Simulation summary

Within PET-OMat-S (machine-learned potential), tetragonal Pb10Mg2Te3Se6S3 (I4/mmm) (remark: doubtful: the cell and its end members may not have kept one structure) is found to have a ΔE_mix vs. P4/mmm Pb5MgSe3S3 and P4/mmm Pb5MgTe3Se3 of 7.664 meV per atom.